* Ir2ZnGa (#123): DFT-HSE06 volume 13.6 Å³ per atom